First-principles data

gaseous BCl2(OH2)⁻, singlet, in loosely held pieces, anion of: aquadichloroboron / ωB97X-D3(BJ) / net Hirshfeld charge on the B atom: -0.19 e / lowest Cl Hirshfeld atomic charge: -0.29 e / maximum Hirshfeld atomic charge q_max(Cl): -0.28 e
amorphous HfO2 with 6.7 OH per nm², Si atom (bonded to N and 3 C) of intact adsorbed trimethyl(pyrrolidino)silane, coverage 0.84 per nm² / r²SCAN+rVV10 (remark: one small patch, and a learned potential made the glass) / r(Si-N): 1.81 angstrom / shortest Si-C bond distance: 1.86 angstrom / longest Si–C bond: 1.88 angstrom / vertical position with respect to the top non-H surface atom prior to adsorption: 0.4 angstrom
HfO2/SiO2 on Si(110), O atom (bonded to 2 Si at 1.62 to 1.64 Å with an angle of 140°; 3.3 Å from the defect's centre; 0.6 Å into the amorphous SiO2 from the Si/SiO2 interface at the channel's lower face) at a Si dangling bond (backed by three Si, a centre of the Pb family) (charge +1; 1.2 Å into the Si from the Si/SiO2 interface at the channel's lower face) in a stack / HSE06 ΔSCF (remark: atoms' shifts narrowly missed their lab check; one small model of the interface) / O 1s XPS chemical shift from the mean line inside the amorphous SiO2 on the top face of the channel in the defect-free stack: -0.37 eV
WC [P-6m2, #187], free-standing (0001) slab, 4.12 nm thick,, 29 atomic layers thick, W-terminated top and bottom, current in the [11-20] direction at 300 K / PBEsol + non-self-consistent spin-orbit coupling on rescaled r²SCAN geometries (remark: not checked against measurements) / ballistic conductance per unit width at E − EF = -0.2 eV: 20.5 G₀/nm / ballistic conductance per unit width at E − EF = -0.1 eV: 18.9 G₀/nm / ballistic conductance per unit width at E − EF = +0.1 eV: 15.1 G₀/nm / ballistic conductance per unit width at E − EF = +0.2 eV: 13.4 G₀/nm
HCOOH(ads) on Br-precovered Mo(110) with an Br areal density of 5.3 × 10^14 cm⁻², surface cell area 1.12 nm² / rev-vdW-DF2 (remark: the layer rearranges into a higher form than its reference, and a lower one may exist) / Bader charge on the adsorbate (net): -0.96 e / adsorbate-induced work function change: -0.08 eV / ω_max of the adsorbate (harmonic): 3359 cm⁻¹
clean Cu(111), reaction HfCp(NMe2)3 → C11H22HfN3* + H* (by C-H scission; HfCp(NMe2)3 = (cyclopentadienyl)tris(dimethylamido)hafnium) at a full inhibitor layer of methanethiol (bound by MeSH → CH3S* + ½ H2; 6.1 per nm²), 1.48 nm² supercell / optB88-vdW//r²SCAN+rVV10 (remark: not checked against measurements; other bonds change too; the inhibitors move aside, over an unknown barrier) / reaction energy with the products still adsorbed, referenced to the separated reactants: 0.46 eV
gas-phase reaction BMe2(NiPr2) → BMe2 + NiPr2 / CCSD(T)//PBE0-D3(BJ) (remark: not checked against measurements) / enthalpy of bond dissociation at 298 K: 501.9 kJ/mol
splitting of molecularly adsorbed B2 into 2 B adatoms on Al/Ir-terminated IrAl(110) / harmonic transition-state theory on rev-vdW-DF2 (remark: this method missed its lab check on barriers) / log10 of the forward rate constant in s⁻¹ at 200 °C: 1.5 / log10 of the forward rate constant in s⁻¹ at 300 °C: 3.6 / log10 of the forward rate constant in s⁻¹ at 400 °C: 5.1 / log10 of the reverse rate constant in s⁻¹ at 300 °C, per site at unit coverages: -4.3
the gas-phase ligand exchange SiH2Cl2 + AlI3 → SiHCl2I + AlHI2 / PW6B95-D3(BJ)//ωB97X-D3(BJ) (remark: not checked against measurements) / enthalpy change of the reaction at 298 K: 64.6 kJ/mol
bare RuAl (110) substrate, surface Ru atom (bonded to 6 Al and 4 Ru, and to Zr of the adsorbate; 0.2 Å below the adsorbate-free surface's top heavy atom) beside intact adsorbed ZrCl4, areal coverage of 1.00 per square nanometer / RPBE ΔSCF on r²SCAN+rVV10 geometries (remark: its lab check passed, but had no case like this; its calibration, in a metal, may not carry over) / Ru 3d5/2 core-level binding energy (CLBE, Fermi-level reference, aligned to one measured peak): 278.97 eV
a-InGaZnO (In:Ga:Zn = 1:3:6), metal with a share of the trapped electrons at an O vacancy holding one H (charge -1; with two electrons trapped on metals) / LAK ΔSCF on r²SCAN geometries (remark: not checked against measurements; a learned potential made the glass; without the cell's charged background, about 0.2 eV higher per unit of positive charge; most sites may ionize in a larger cell; some sites include a lasting rearrangement of the glass; most sites are probably less stable than at charge +1) / mean Zn 2p core-level binding-energy shift over 9 Zn sites (relative to the Zn mean in the defect-free film): -0.19 eV / lowest Zn 2p binding energy shift among 9 Zn sites with respect to the Zn average in the defect-free film: -0.84 eV / Zn 2p chemical shift with respect to the average Zn 2p binding energy in the defect-free film, highest of 9 sites where that atom is zinc: 0.32 eV
the gas-phase dissociation ReO2(NH2) → ReO2 + NH2 / B2GP-PLYP-D3(BJ)//ωB97X-D3(BJ) (remark: not checked against measurements) / energy required to break the bond at T = 0 K: 4.82 eV
RuSi [Pm-3m, #221], F diffusing interstitially / PBEsol on rescaled r²SCAN geometries (remark: not checked against measurements) / 3D migration energy barrier Em without zero-point correction: 0.50 eV / 3D diffusion barrier with r2SCAN zero-point correction: 0.46 eV
interstitial O in amorphous In-Zn oxide (In:Zn = 2:1), at a site where it rests at charge 0 as a peroxide ion, with O bonded to In at 2.18 Å, In at 2.28 Å, In at 2.38 Å, In at 2.59 Å, and O bonded to In at 2.23 Å, In at 2.33 Å, In at 2.49 Å, Fermi level at the conduction band minimum, against ½O2 / hybrid DFT (HSE06) (remark: a learned potential made the glass; not checked against measurements, and a related check on crystals missed; a single hole may be bound too weakly; one site in one model; a lower form of another sort isn't counted) / formation energy in charge state -1: 0.81 eV
wurtzite AlN(0001) capacitor with short-circuited Pt(111) electrodes, ferroelectric: 16 cation layers, single domain, electrodes: FCC Pt strained to the ferroelectric, interfaces: abrupt / r²SCAN+rVV10 (remark: not checked against measurements; an electrode reconstructed) / out-of-plane zero-field polarization of the structure at the film center, relative to the layered hexagonal phase: 135.2 μC/cm2 / D at the film center: 135.2 μC/cm2 / strain normal to the interface at the film's mid-thickness, taking bulk with the same in-plane lattice as zero: 0.0 %
SO2 on Si(100)-(2×1) with each dimer atom capped by a single Cl, coverage 0.85 per nm², reacted: 1 of its O on 1 Si, its S on 1 Si, inserted into a surface bond, and in the surface 1 Si-Si bond opened / rev-vdW-DF2//r²SCAN+rVV10 (remark: not checked against measurements; other products may be lower) / E_ads for reactive adsorption from the gas phase (negative if exothermic): -0.14 eV